Simulation summary

Mg4Pt5Cu(1 1 0) (P4/mmm, #123), slab thickness = 8.3 Å by r²SCAN → workfunction 4.29 eV
In2GaPAs2 (Pm, #6) by optB88-vdW → computed HOMO-LUMO gap 0.017 eV
TlGeI3 (Pnma, #62), lead atom occupying a thallium lattice site (Pb_Tl), 1 out of 8 by optPBE-vdW → substitutional energy 1.50 eV
Tl2TiCl2Br4(0 0 1) (C2/m, #12), slab thickness = 11.7 Å by r²SCAN+rVV10+SOC (remark: doubtful: it includes the strain energy of another functional's geometry) → surface energy σ 0.14 J/m²
AuSb(1 1 0) (Fm-3m, #225), slab thickness = 10.0 Å by HSE → computed bandgap energy 0.00 eV
Y4InS2 (P21/m), neutral Y interstitial, 28-atom cell by r²SCAN → maximum change in position of a host atom 0.694 Å
As2Se3 (C2/m, #12), tellurium atom occupying an arsenic lattice site (Te_As) (6-fold site), 1 out of 12 by vdW-DF3-opt2 (remark: doubtful) → substitutional energy 0.83 eV
VRh5, (010)-oriented film, around 11 angstroms thick, outermost rhodium swapped out for palladium by GGA-PBEsol → avg. NN distance r_NN 2.591 Å, thickness between the outermost atoms 9.312 Å, first-neighbor distance from a substitutional site to the film's host atoms 2.630 Å